Sc2V2O7 (C2/m) was studied in mTASK, where its net moment equals 0.18 μB per atom.

In-site Mg (MgIn) (site 1 of 2) in CaIn6Sn (P4/mmm) (site fraction 1/24) was studied in r2SCAN meta-GGA, where its lattice constant c equals 4.378 Å, its mean distance from the doped site to its 12 nearest neighbours equals 3.310 Å and its change in volume per atom equals -0.514 %.

Y6AsN2S2 (C2/m) was studied in HSE06 hybrid DFT, where its density of states within about 0.4 eV of the Fermi level equals 0.320 states/eV per atom.

Within HSE12s, the (10-10) surface plane of Al5Si (P-62m) (4.2 Å slab) is found to have a theoretical band gap of 0.00 eV.

Within HISS, Cr substituting for Nb (site 2 of 3) in TiNb7 (I4/mmm) (1 in 28) is found to have a density of states within about 0.4 eV of the Fermi level of 1.139 states/eV per atom.

Within HSE06 hybrid DFT, Al-site Cd (CdAl) in Ba2CaPt7Al2 (C2/m) (site fraction 1/6) is found to have a substitution energy of 2.31 eV.

Within HSE06+D3(BJ), TiGeTe4 (Cmc21) is found to have a mean electron mass of 0.41 electron masses.

A neutral Ni vacancy defect (VNi) in TiRh2Ni (P4/mmm) (32-atom simulation cell) was studied in r2SCAN meta-GGA, where its mean outward shift of the defect site's first shell of neighbours equals -0.017 Å and its largest shift of a host atom equals 0.038 Å.

Within HSE06 hybrid DFT, In substituting for Cd (site 3 of 6) in Cd3SSe2 (P3m1) (1 in 18) (remark: doubtful) is found to have a net spin moment of the cell of 0.000 μB and a largest spin moment on one atom of 0.000 μB.

The (11-20) surface plane of Ga2Al2BAs5 (R3m) (5.8 Å slab) was studied in HSE06 hybrid DFT, where its theoretical smallest direct gap equals 0.548 eV.

A sheet of InGa2TeSe2 (Cm) (1 layer) was studied in DFT-LDA (remark: doubtful), where its ionization potential equals 5.35 eV.

Te-site Sb (SbTe) (site 1 of 3) in a sheet of W2SeTe3 (site fraction 1/18) was studied in HSE06 hybrid DFT (remark: doubtful: it includes the strain energy of another functional's geometry), where its substitution energy equals 1.56 eV.

Within r2SCAN meta-GGA, the (110) surface plane of Hf3TaNi2 (Fmm2) (4.4 Å slab) is found to have a surface energy of 2.17 J/m².

Sn-site Pb (PbSn) (3-fold site) in Sn3O4 (P2_1/c) (site fraction 1/12) was studied in r2SCAN+rVV10, where its substitution energy equals 0.33 eV.

Within HSE06 hybrid DFT, a neutral C vacancy (site 1 of 2) in TaNbC2 (R3m) (28-atom cell, from the pure elements) (remark: doubtful: it includes the strain energy of another functional's geometry) is found to have a defect formation energy of 1.93 eV.

The (010) surface plane of Ni2Si (Pmmn) (3.8 Å slab) was studied in HSE06 hybrid DFT, where its theoretical band gap equals 0.00 eV. Experiment gives bulk Ni2Si (Pnma) a band gap of 0 eV (metallic, no gap).